We ran r2SCAN on SmCsO2 (space group P63/mmc) and found that its absolute value of the nuclear quadrupole coupling constant of oxygen is 0.222 MHz and its highest-frequency O NQR line is 0.067 MHz.